First-principles data

Task: estimate the PBEsol result for ZrN [P63/mmc].
Answer: DOS near EF (about ±0.2 eV) 0.371 states/eV per atom

Q: What does PBE give for sodium selenate [Fddd] (ε_[001] = +0.8%, uniaxial)?
A: The calculated minimum direct band gap is 3.450 eV.

Q: What does B3LYP give for CaTiO2S [P4/mmm]?
A: The calculated minimum direct band gap is 2.574 eV.

Task: estimate the PBEsol result for ordered Ge0.5Si2.5N4 [Pm] (biaxially strained by -3.6% in the (100) plane).
Answer: static dielectric constant ε0 8.6